DFT results

## monoclinic hafnia, P_{O}, on the O site with 3 Hf neighbours at a mean 2.08 Å, net spin 1 μB at charge +6 and 0 μB at charge +5, in a metastable form at charge +5
DD-r2SCAN results
remark: it has rearranged away from the named sites; one charge is never the lowest (negative U); an unsure charge correction; one vibration describes it poorly; such barriers missed their lab check, and real ones can be far lower
Marcus activation energy for electron capture by the defect in charge state +6: 0.65 eV

## silicon-I, B_{Si}–In_{Si} complex, net spin 0 μB at charge 0 and 1 μB at charge -1
hybrid DFT (HSE06) results
remark: the spin is unsure; such barriers missed their lab check, and real ones can be far lower
Marcus activation energy for electron capture by the defect in charge state 0: 1.04 eV
Marcus barrier height for hole trapping at the defect with charge -1: 0.02 eV